Calculated properties

Calculations on an interstitial Mg atom (Mg_i) in bixbyite Y2O3 (dopant-favourable growth limit, μ_Mg − μ_Mg(elemental) = 0 eV) with r2SCAN with HSE06 band edges (remark: a lower state may be missing; not checked against measurements) yield a ΔE_f(q = +2) with the Fermi energy at the VBM of -5.77 eV, a ΔE_f(q = 0) with the Fermi energy at the VBM of 3.85 eV and a formation energy for E_F in the middle of the band gap of -0.12 eV.
Calculations on a surface Cu atom (bonded to 9 Cu, and to I and Sn of the adsorbate; level with the adsorbate-free surface's top heavy atom; one of 2 alike) beside reacted SnI4 (split into I2Sn (on Cu) and 2 × I (on Cu)) on Cu(111) (clean surface) (areal coverage of 1.14 per square nanometer) with PBEsol ΔSCF on r2SCAN+rVV10 geometries (remark: its lab check passed, but had no case like this; other products may be lower) yield a Cu 2p3/2 core-electron binding energy (CEBE) from E_F on a scale anchored to one measured line of 932.88 eV and a ΔBE(Cu 2p3/2) vs. the substrate peak of 0.07 eV.